First-principles data

According to vdW-DF, a 2D sheet of ordered Hf<sub>0.6</sub>Ti<sub>0.4</sub>S<sub>2</sub> has an electron affinity of 5.69 eV.

At the r²SCAN level, a neutral missing Pu atom (V<sub>Pu</sub>) in plutonium ditelluride [P4/nmm] (supercell of 24 atoms) (remark: doubtful: the cell isn't fully relaxed) shows a density of electronic states g(E) within roughly 0.4 eV on either side of the Fermi level of 0.796 states/eV per atom, a spin polarisation in the vicinity of the Fermi level of 73.80 %, a net magnetic moment of the simulation cell (spin only) of 34.35 Bohr magnetons and a maximum site-projected spin moment of 4.989 Bohr magnetons.

According to optB86b-vdW, a 2D sheet of FeCuO [P4/nmm] (layer count 2) (remark: not the ground state) has a density of electronic states g(E) within roughly 0.2 eV on either side of the Fermi level of 0.750 states/eV per atom, a spin polarisation in the vicinity of the Fermi level of -51.32 % and a maximum site-projected spin moment of 3.052 Bohr magnetons.

At the r²SCAN level, a Mg atom occupying an Ag lattice site (Mg<sub>Ag</sub>) (4-fold site) in BaAg<sub>2</sub>BiP [P4/nmm] (1 out of 16) shows a unit-cell parameter a of 4.695 Å, a c-axis lattice parameter of 11.51 Å, an average distance from the dopant site to its 4 nearest neighbors of 2.655 Å and an atomic volume change ΔΩ/Ω<sub>0</sub> of 0.260 %.

At the HSE06 level, the neutral As self-interstitial (As<sub>i</sub>) in Ga<sub>9</sub>NAs<sub>8</sub> [P31m] (supercell of 36 atoms) shows a calculated widest band gap in the vicinity of the Fermi level of 0.691 eV, a calculated electronic gap between occupied and empty levels of 0.691 eV, a net magnetic moment of the simulation cell (spin only) of 1 Bohr magnetons and a maximum site-projected spin moment of 0.332 Bohr magnetons.

According to r2SCAN+D3(BJ)-ATM, a neutral interstitial Cu atom (Cu<sub>i</sub>) in ordered Mg<sub>0.2</sub>Zn<sub>0.8</sub>S<sub>0.6</sub>Te<sub>0.4</sub> [Cm] (supercell of 30 atoms) (remark: doubtful: the moment doesn't fit the electron count, so bands are partly filled on this k-mesh) has a net magnetic moment of the simulation cell (spin only) of 0.875 Bohr magnetons and a maximum site-projected spin moment of 0.078 Bohr magnetons.

At the HSE06 level, ordered Cd<sub>0.8</sub>Zn<sub>0.2</sub>S<sub>0.2</sub>Te<sub>0.4</sub>Se<sub>0.4</sub> [C2] (remark: doubtful: it includes the strain energy of another functional's geometry) shows a mixing enthalpy with respect to Imm2 Cd<sub>4</sub>ZnSTe<sub>4</sub> and Imm2 Cd<sub>4</sub>ZnSSe<sub>4</sub> of 8.411 meV per atom.

At the r²SCAN level, a W atom occupying a Mn lattice site (W<sub>Mn</sub>) in TiVCrMn [P4mm] (1 out of 8) shows a density of electronic states g(E) within roughly 0.4 eV on either side of the Fermi level of 1.133 states/eV per atom.

At the r2SCAN+D3(BJ)-ATM level, HfSnPtSe<sub>6</sub> [Cm] shows a calculated energy band gap of 1.05 eV.

At the PBEsol+DMFT level, Y<sub>4</sub>Ni<sub>3</sub>PdAs<sub>4</sub> [Pmm2] shows a largest lasting magnetic moment of any d shell in the paramagnetic regime of 0.025 Bohr magnetons, a max. instantaneous d moment of 0.966 Bohr magnetons and a QP mass enhancement of 1.061.

At the PBEsol level, a P atom occupying an O lattice site (P<sub>O</sub>) (5-fold site) in barium metaplumbate [Imma] (1 out of 18) shows a net magnetic moment of the simulation cell (spin only) of 1 Bohr magnetons and a maximum site-projected spin moment of 0.501 Bohr magnetons.

At the HSE06 level, the neutral Si self-interstitial (Si<sub>i</sub>) in Sc<sub>2</sub>SiS [Cmcm] (supercell of 32 atoms) shows a density of electronic states g(E) within roughly 0.4 eV on either side of the Fermi level of 0.365 states/eV per atom.

At the optB88-vdW level, a neutral missing Ca atom (V<sub>Ca</sub>) in CaNbPd<sub>6</sub> [P4/mmm] (supercell of 32 atoms) (remark: doubtful) shows a density of electronic states g(E) within roughly 0.4 eV on either side of the Fermi level of 0.618 states/eV per atom.

According to BEEF-vdW, a Ge atom occupying a Ga lattice site (Ge<sub>Ga</sub>) (site 1 of 2) in In<sub>5</sub>Ga<sub>2</sub>As<sub>7</sub> [R3m] (25% Ge substitution) (remark: doubtful) has a net magnetic moment of the simulation cell (spin only) of 0.120 Bohr magnetons and a maximum site-projected spin moment of 0.027 Bohr magnetons.

According to HSE06, a neutral C vacancy in YFeC [P42/mmc] (24-atom cell, from the pure elements) (remark: doubtful: it includes the strain energy of another functional's geometry) has an energy of formation of 0.87 eV.

According to MACE-MPA-0 (machine-learned potential), a S atom occupying an O lattice site (S<sub>O</sub>) (site 1 of 4) in zinc silicate-V (1 out of 16) has a substitution energy of 4.42 eV.